First-principles data

crystal & symmetry & system & theory & remark & result \\
\hline
TaRu4NiAl2 & R-3m & - & r²SCAN & - & computed band gap 0.00 eV \\
Sc3BiN & Pm-3m & - & r²SCAN+SOC & - & density of states within about 0.2 eV of the Fermi level 0.794 states/eV per atom \\
Mo2ZnC & R-3m & on the lattice of Cr2ZnC & mBEEF & - & computed band gap 0.00 eV \\
ScFeSi & Pnma & - & HSE & - & volume 14.4 Å³/atom \\
RhCo3Ni2Cu6 & I4/mmm & - & GGA-PBEsol & - & density 9.617 g/cm³; mean distance to the nearest neighbour 2.485 Å; lattice constant a 3.515 Å; lattice constant c 21.76 Å; mean distance from the Cu site to its first shell of neighbours 2.625 Å \\
Zn2Hg2SSe2Te & Amm2, orthorhombic & - & B1WC & doubtful: the gap is so narrow that the bands may be crossed or inverted & computed smallest direct gap 0.083 eV \\
NdIrSb & I41md, tetragonal & pressurized to 3 GPa & GGA-PBEsol & - & computed band gap 0.00 eV \\
Co7Ni2 & P-31m, trigonal & - & MEAM (force field) & - & bulk modulus 207 GPa \\
A15 V3Pd & Pm-3n & - & GGA-PBEsol & - & formation energy -0.16 eV/atom \\
Ag2MgGeS4 & I-42m, tetragonal & - & PET-MAD-S 1.6 (machine-learned potential) & without LO-TO splitting & highest zone-center phonon frequency 405 cm-1 \\
Cr7Ga3 & C2/m, monoclinic & +4.5% strain applied along the [010] axis & PBEsol+DMFT & - & largest lasting moment of a d shell in the paramagnet 0.977 μB; largest instantaneous moment of a d shell 2.289 μB; mass enhancement of the quasiparticles 1.728 \\
NbW2S3Te3 & Cm, monoclinic & - & rVV10 & - & volume 23.5 Å³/atom \\